Calculated properties

- a free-standing (001) film of 5 cation layers cut from antipolar orthorhombic (Pbca) ZrO2, indexed on a 10.1 × 5.3 × 5.1 Å cell, bare: one-shot HSE06 on r2SCAN+rVV10 orbitals and geometries (remark: not checked against measurements; the k-mesh can miss a band edge) depth of the bulk conduction band minimum below the mean vacuum level of the two faces 2.43 eV
- AlI3 adsorbed on Al-terminated θ-CuAl2(001) precovered with 15.7 Al per nm², 1.46 nm² surface supercell: r2SCAN+rVV10//rev-vdW-DF2 (remark: the same calculation in rev-vdW-DF2 missed its lab check on clean surfaces; an adsorbed state may be short-lived) E_ads (negative if bound) -2.06 eV, coverage-induced change in adsorption energy from the clean surface (positive if weaker) 0.08 eV
- reaction Mo((CH3)3CN)2(CH3NCH2)(N(CH3)2)* → Mo((CH3)3CN)2(N(CH3)2)* + CH3NCH2* on Mo(321): r2SCAN+rVV10//rev-vdW-DF2 (remark: the same calculation in rev-vdW-DF2 missed its lab check) forward barrier E_a,fwd, referenced to the adsorbed reactant 0.54 eV
- a-Si:H with C_H = 10 at.% (simulation cell: H12Si108), one NH3 molecule, at one cell's bottleneck, in a ring of 10 Si atoms, centred 1.32 Å from the nearest atom of the undisturbed glass, closest contact H to H 1.62 Å, at the transition state: r2SCAN+rVV10 (remark: a learned potential made the glass; for the intact gas, which may also react with the glass; a lower path may be missing) overall charge on the molecule by Bader partitioning -0.11 e, maximum intramolecular bond distance 1.023 Å, max. glass-atom displacement 1.03 Å, glass strain energy 1.20 eV
- pair of neutral Ru and Hg atoms in vacuum, lowest state found, referenced to the free atoms: scalar-relativistic r2SCAN (remark: not checked against measurements) interatomic potential energy U(r) at r = 1.5 Å 33.70 eV, interatomic potential energy U(r) at r = 1.6 Å 22.50 eV, interatomic potential energy U(r) at r = 1.8 Å 9.272 eV, interatomic potential energy U(r) at r = 2 Å 3.468 eV, interatomic potential energy U(r) at r = 2.2 Å 1.063 eV, interatomic potential energy U(r) at r = 2.4 Å -0.034 eV
- reaction Co(acac)2(g) + 2 SiH4(g) → CoSi2(s) + 2 CH3CCH(g) + C2H4(g) + 2 CO(g) + 3 H2(g) + 2 H2O(g), acac: acetylacetonate: rev-vdW-DF2 (remark: this method missed its lab check, putting depositions too far uphill) reaction energy (electronic) 4.35 eV, thermodynamic driving force as ΔG of reaction at 200 °C, each gas at 1 bar -1.04 eV, thermodynamic driving force as ΔG of reaction at 300 °C, each gas at 1 bar -2.07 eV, thermodynamic driving force as ΔG of reaction at 400 °C, each gas at 1 bar -3.11 eV
- CH3CH2C* → CH3CHC* + H* on Ir(111): rev-vdW-DF2 transition-state C–H bond length for the bond being broken 1.56 Å, absolute value of the transition-state imaginary frequency, frozen slab 682 cm-1, net Bader charge of the adsorbate at the transition state -0.19 e, ZPE correction to E_a,fwd -0.14 eV
- a 6-atom Ir cluster on Cu(111), unreacted with the surface: GGA-PBEsol (remark: the same calculation in r2SCAN+rVV10 missed its lab check; a larger cell may hold a lower, longer shape) energy of the heaped or upright form less the flat-lying form 1.46 eV
- iPrOH adsorbed on Ge(100)-(2×1), with one H on each dimer atom, adsorbed as the whole molecule, 0.78 per square nanometre: r2SCAN+rVV10 surface distortion energy 0.01 eV, adsorbate deformation energy 0.01 eV, interaction energy between the deformed adsorbate and the deformed surface -0.39 eV, adsorption energy contribution from nonlocal vdW correlation -0.24 eV
- oxygen vacancy (V_O) close to the interface between amorphous SiO2 and amorphous InGaZnO4 (model 2), 2.1 Å into the amorphous InGaZnO4 from interface 2, total charge +1, reaction: H in the O vacancy → the vacancy + H on a nearby anion: HISS (remark: one path at one site in one model; an end point may not be fully relaxed; may include a change elsewhere in the stack; the end differs between HSE06 and r2SCAN; not checked against measurements) activation energy for the reverse reaction, E_a,r 1.79 eV
- InGaZnO4 quenched into the amorphous state at 3 K ps⁻¹, O atom (bonded to 2 In, 1 Ga and 1 Zn; 2.53 Å from the defect) at interstitial H (charge -1; as H on metal; nearest metals Zn at 1.8 Å, In at 1.9 Å, Zn at 2.5 Å, In at 3.4 Å and Zn at 3.5 Å): r²SCAN (remark: such values missed their lab check; a learned potential made the glass; usually not the lowest form at this charge; includes a lasting rearrangement of the glass) nuclear quadrupole coupling constant C_Q of ¹⁷O 2.54 MHz, quadrupole asymmetry parameter η 0.45
- Ba3Rh4Ge16 [I4/mmm], r2SCAN structure: HSE areal ballistic conductance for transport normal to the (001) plane 0.264 ×10¹⁵ S/m², areal ballistic conductance for transport normal to the (100) plane 0.384 ×10¹⁵ S/m², areal ballistic conductance for transport normal to the (110) plane 0.383 ×10¹⁵ S/m², areal ballistic conductance for transport normal to the (101) plane 0.379 ×10¹⁵ S/m², areal ballistic conductance for transport normal to the (111) plane 0.380 ×10¹⁵ S/m²
- hydroxylated MgO(111), with 13.1 bridging OH per nm², band of the symmetric Mo-O stretch of O bonded to Mo (one mode per cell) at the reacting site after the step O-H* + MoO2Cl2 → O-MoO2Cl* + HCl, 0.9 nm² supercell: GGA-PBEsol (remark: the product may have lower forms) average length of the bonds undergoing the stretching vibration 1.710 Å
- the gas-phase dissociation HfOF2⁻ → HfF2 + O⁻: ωB97M-V//ωB97X-D3(BJ) (remark: not checked against measurements; the spin-orbit correction may lower a closed shell slightly too much) fragmentation energy at 0 K 7.12 eV
- the gas-phase dissociation PbBr → Pb + Br: ωB97M-V//ωB97X-D3(BJ) (remark: not checked against measurements; an atom's spin-orbit lowering may be too small) dissociation energy at 0 K 2.76 eV
- bare Mo(110) versus dried amorphous SiO2, with strained, exposed Si and 1.4 free OH per nm², initial uptake of MoCl5 after the inhibitor aniline (100 Pa; a full layer wherever it stays), precursor supplied at 10 Pa: transition-state theory on optB88-vdW//r2SCAN+rVV10 (no better than guessing on published processes) (remark: r2SCAN+rVV10 missed its lab check on sticking probabilities; first steps on ideal surfaces, not a film's selectivity; one patch of a glass that a learned potential made; the limits are for a further step that takes 1 s or no time; the slab has a lower form; this approach missed its lab check on selectivity; uptake on dried SiO2 is rough) lower limit of log10 of the uptake rate on Mo(110) over that on dried SiO2 (250 °C) 7.4, lower limit of log10 of the uptake rate on Mo(110) over that on dried SiO2 (400 °C) -1.4, upper limit of log10 of the uptake rate on Mo(110) over that on dried SiO2 (250 °C) 9.2, upper limit of log10 of the uptake rate on Mo(110) over that on dried SiO2 (400 °C) 0.0
- monoclinic hafnium oxide, F_O–Si_Hf complex, charge -1, on the O site with 4 Hf at 2.14 to 2.25 Å, atom: Hf with 6 O at 2.00 to 2.20 Å and 1 F at 2.17 Å, 2.2 Å from the defect: HSE06 ΔSCF on r2SCAN geometries (remark: such values missed their lab check, which had only other elements; the frozen core may make Hf's shifts 10 to 20% too large) Hf 4f core-level shift relative to the perfect crystal -0.17 eV
- hydroxylated hexagonal La2O3(0001), with 10.0 OH per nm², C atom (in C2H5S; bonded to 2 H, C and S) of the adsorbed product of the step OH* + EtSH → SEt* + H2O, coverage 0.83 per nm²: r2SCAN+rVV10 (remark: one of several forms of this termination; the surface is metastable, as it has a lower form; the product may have lower forms) distance from C to its nearest bonded H neighbour 1.09 Å, distance from C to its farthest bonded H neighbor 1.10 Å, bond distance R(C–C) 1.52 Å, bond length d(C-S) 1.83 Å, vertical distance above the highest heavy atom of the adsorbate-free surface 1.7 Å
- gaseous SiH2(NH2)⁺, singlet, cation of: amidodihydridosilicon: ωB97X-D3(BJ) vibrational zero-point energy 1.179 eV, harmonic wavenumber of the lowest-frequency vibration 562 cm-1, maximum harmonic vibrational wavenumber 3640 cm-1
- tetragonal Zn11Sr [I41/amd], structure optimized with r2SCAN: LAK areal ballistic conductance for transport normal to the (001) plane 0.268 ×10¹⁵ S/m², areal ballistic conductance for transport normal to the (100) plane 0.310 ×10¹⁵ S/m², areal ballistic conductance for transport normal to the (110) plane 0.304 ×10¹⁵ S/m², areal ballistic conductance for transport normal to the (101) plane 0.295 ×10¹⁵ S/m², areal ballistic conductance for transport normal to the (111) plane 0.304 ×10¹⁵ S/m²
- gas-phase reaction Ta(NtBu)(NMe2)3 + SiH4 → Ta(NtBu)H(NMe2)2 + SiH3(NMe2): r2SCAN-D4//PBE0-D3(BJ) (remark: not checked against measurements) reaction enthalpy ΔH_r at T = 298 K 53.3 kJ/mol
- pair of neutral Mg and Zn atoms in vacuum, head-on impact, CM-frame energies, lowest electronic state obtained: scalar-relativistic Hartree-Fock (remark: not checked against measurements) internuclear separation at closest approach for E = 1000 eV 0.4462 Å, internuclear separation at closest approach for E = 3000 eV 0.2946 Å
- reaction SiCl* → Cl* + Si* on Ni/Si-terminated NiSi(010) (axes b < a < c): r2SCAN+rVV10//rev-vdW-DF2 (remark: not checked against measurements) reaction energy E_rxn, non-interacting separate adsorbates -0.08 eV
- InMe3 adsorbed on β-Si3N4(0001) with 6.0 F and 6.0 NH per nm², adsorbed as the whole molecule, 0.67 per square nanometre: RPBE-D3//r2SCAN+rVV10 (remark: not checked against measurements) adsorption energy E_ads (negative = exothermic) -0.47 eV